GGA-PBEsol gives the band of the N-H stretch of weakly hydrogen-bonded NH bonded to two Si (9 modes per cell) on β-Si3N4(0001) with 6.0 F and 6.0 NH per nm² (lateral cell size 1.5 nm²) (remark: not checked against measurements; rough, from few k-points) a total in-plane IR intensity per cell (both components added) of 240 km/mol. r²SCAN on r²SCAN+rVV10 geometries gives a free-standing (111) film of 6 cation layers cut from polar orthorhombic (Pca21) Hf0.5Zr0.5O2 (polar axis c, Hf and Zr in alternate planes, with 1 × (OH⁻ added on the positive face and H⁺ added on the negative face), doped with 2 Gd for Hf and 1 O vacancy per 45 Å² cell, dopants in the outermost cation layer at the polarization's negative face) (remark: not checked against measurements; includes a lasting rearrangement of the host; sensitive to the arrangement of H) a ΔE_vac(doped) − ΔE_vac(undoped) with ΔE_vac taken as positive minus negative polar face of 0.77 eV. r²SCAN+rVV10 predicts that polar o-Hf0.5Zr0.5O2 co-doped on the cation sublattice with Ca (3.12%) and W (3.12%) (zero stress, single Hf15Zr15CaWO64 SQS, single domain, axis 1 ∥ long axis, axis 3 ∥ P (fluorite reference)) (remark: not checked against measurements) has a second-order elastic constant C44 of 90 GPa, a second-order elastic constant C55 of 89 GPa and a second-order elastic constant C66 of 128 GPa. rev-vdW-DF2 gives the reaction SiH2Cl2* → SiH2Cl* + Cl* on Ni/Si-terminated NiSi(111) precovered with 1.9 dmap per nm² (1.54 nm² cell, dmap: 1-dimethylamino-2-propoxide) (remark: this method missed its lab check on clean surfaces' barriers; an adsorbed state may be short-lived; only a state on top of the layer, and a chemisorbed one may have been missed; the layer has a lower arrangement that the search missed; the barrier may be too high, as the path starts above the reactants' lowest state; only an estimate, as no saddle converged) an Ea from the adsorbed reactant of 0.51 eV.